First-principles data

| crystal | space group | case | functional | remark | result |
|---|---|---|---|---|---|
| tetragonal perovskite PTO | - | Zr(Ti) defect | DD-RSH-CAM | - | only thermodynamically stable charge state 0.00 e |
| originally bare rutile-type TiO2(110) slab with 2.6 O nm⁻² removed and 2 Cl added in place of each | - | 1.15 nm² surface cell | RPBE//r2SCAN+rVV10 | a rebuilt layer, which a real surface needn't reach; sensitive to the slab's thickness | E_vac(modified) − E_vac(unmodified), each relative to the potential deep in the slab 0.95 eV |
| hydroxylated α-Al2O3(0001) surface (15.3 bridging OH nm⁻²) | - | reaction O-AlMe2* → O-Al(CH2)* + CH4 (hydrogen transfer between ligands; following O-H* + AlMe3 → O-AlMe2* + CH4; the grafted Al is bonded to one O and one OH of the surface), 1.37 nm² surface cell | r2SCAN+rVV10 | - | zero-point energy correction to the activation energy -0.14 eV; ZPE contribution to the reaction energy, taken to the separated products -0.09 eV |
| wet-etch reaction in which aqueous OH⁻ breaks the Si-Si bond of silicon modeled as a SiH2(OH)-SiH2F cluster | - | microsolvated by 3 extra waters, 1 mol/L etchant, associative route | PBE0-D3(BJ)/SMD//B3LYP-D4 | this method missed its lab check | relative Gibbs energy of the post-reaction complex (25 °C, separated reactants as zero) -87.6 kJ mol⁻¹ |
| the gas-phase reaction [BMe2(OiPr)]2 → 2 BMe2(OiPr) | - | - | r2SCAN-D4//PBE0-D3(BJ) | not checked against measurements; the dimer is a loose pair | dissociation enthalpy ΔH at 298 K 16.9 kJ mol⁻¹ |
| the aqueous cleavage of the Si-Si bond of SiH2(OH)-SiF3 (a cluster model of silicon) by water | - | 3 further explicit waters, in pure water, associative path | PBE0-D3(BJ)/SMD//B3LYP-D4 | this method missed its lab check | ΔG of the reactant complex vs. separated reactants (25 °C) 13.8 kJ mol⁻¹; free energy of intermediate 1 (adduct) at 25 °C with respect to the separated reactants 30.6 kJ mol⁻¹; G(INT2, adduct) − G(separated reactants) at 25 °C 47.8 kJ mol⁻¹; relative Gibbs energy of IM3 at 25 °C (bond broken, new group bound to the center, separated reactants = 0) 39.7 kJ mol⁻¹; relative Gibbs energy of the post-reaction complex (25 °C, separated reactants as zero) -77.6 kJ mol⁻¹ |
| the reaction Al(N(CH3)2)Br2* → AlBr2* + N(CH3)2* on Al-terminated Al3Ta(110) | - | - | RPBE//rev-vdW-DF2 | this method puts whole depositions too far uphill | ΔE of reaction with adsorbates at infinite separation 0.42 eV |
| N_O in a-InGaZnO4 | - | site-averaged (n = 4), host O bonded to 3 In and 1 Zn before substitution | HSE06 | a learned potential made the glass; not checked against measurements, and a related check on crystals missed | (+/-) thermodynamic transition level above the valence band edge 1.17 eV |
| aqueous cleavage of the Si-O bond of Si(CH(CH3)2)(OH)2-OSiH3 (a cluster model of a low-k film or a silane's monolayer) by water (helped by H3PO4) | - | microsolvated by 3 extra waters, 1 mol/L etchant, associative route | ωB97M-V/SMD//B3LYP-D4 | this method missed its lab check; the change with temperature is unreliable | ΔG‡(80 °C, largest rise from reactants or any earlier minimum) 113.1 kJ mol⁻¹; lg(k/s⁻¹) per bond from Eyring theory at 80 °C and c(etchant) = 1 mol/L -3.9; ΔG‡(160 °C, largest rise from reactants or any earlier minimum) 131.8 kJ mol⁻¹; lg(k/s⁻¹) per bond from Eyring theory at 160 °C and c(etchant) = 1 mol/L -2.9 |
| initially bare Pt(110), after adsorbing 9.2 Cl per nm² | - | reaction HCl(g) → Cl(surface) + 1/2 H2(g), 0.87 nm² cell | r2SCAN+rVV10 | this method missed its lab check; its electronic state is in doubt; r2SCAN+rVV10's magnetism here may be an artefact | average ΔE of reaction over the coverage range from zero to the present coverage -0.77 eV |
| gaseous HfI(NMe2) | - | name: (dimethylamido)iodohafnium | B2GP-PLYP-D3(BJ)//ωB97X-D3(BJ) | - | ΔE_elec(triplet − singlet) 0.48 eV |
| Si-O bond breaking by H2O2(aq), without O-O scission, in SiO2 modeled as a Si(OH)3-OSiH3 cluster | - | 3 extra explicit H2O, [etchant] = 1 M, associative alternative to the lowest pathway found | r2SCAN-D4/SMD//B3LYP-D4 | this method missed its lab check | ΔG‡(25 °C, largest rise from reactants or any earlier minimum) 84.9 kJ mol⁻¹ |
| bare Ir(111) | - | C atom (bonded to 3 H and C; C-C 1.53 Å) of intact adsorbed AlEt3, coverage 0.98 per nm² | RPBE ΔSCF on r2SCAN+rVV10 geometries | not checked against measurements; partly dissociated, with a bond stretched by over 18% | core-level C 1s binding-energy shift (relative to C bonded to 3 H and C in gaseous AlEt3, after adding the adsorbate-free surface's work function) -0.81 eV |
| ligand redistribution SnCl4(g) + Al(C2H5)3(g) → Sn(C2H5)Cl3(g) + Al(C2H5)2Cl(g) | - | - | PBE0-D3(BJ)//ωB97X-D3(BJ) | not checked against measurements | molar reaction enthalpy ΔrH at T = 298 K -118.8 kJ mol⁻¹ |
| monoclinic HfO2 | P21/c | As on O's site, charge 0, spin 1/2, on the O site with 3 Hf at a mean 2.08 Å, about C1 symmetry, nucleus: O with 3 Hf at 2.07 to 2.21 Å, 2.59 Å from the atom with the most spin | HSE06 | this charge is never the stable one; the sign means little, as η is near 1 | ¹⁷O CQ -1.41 MHz; asymmetry of the EFG tensor 0.99 |
| (110) silicon with a nitrided SiO2 dielectric | - | N atom (bonded to 3 Si at 1.69 to 1.78 Å; 0.0 Å from the defect's centre; 0.2 Å into the Si from the interface) at an N dangling bond (backed by two Si) (charge +1; 0.2 Å into the Si from the interface) in a stack | HSE06 ΔSCF | atoms' shifts narrowly missed their lab check; one small model of the interface; the defect has rebonded away from its first site | N 1s core-level shift relative to the same atom in the defect-free structure 0.76 eV |